First-principles data

* GaAs(110) (clean surface), surface As atom (bonded to 3 Ga, and to Hf of the adsorbate; 0.3 Å below the adsorbate-free surface's top heavy atom; one of 2 alike) beside the adsorbed product of the step Hf(NMe2)4 → Hf(NMe2)3* + NMe2*, coverage 0.74 per nm²: HSE06 ΔSCF on r2SCAN+rVV10 geometries (remark: its lab check passed, but had no case like this; the product may have lower forms) core-level As 3d5/2 binding-energy shift (relative to the substrate's own line) -0.01 eV